- FeAs4 in C2/m: r2SCAN (remark: doubtful: it includes the strain energy of another functional's geometry) formation enthalpy -0.07 eV atom⁻¹
- Sn3Ge2S5Se5 in Cm, sheet, 1 layer: rVV10 formation enthalpy -0.19 eV atom⁻¹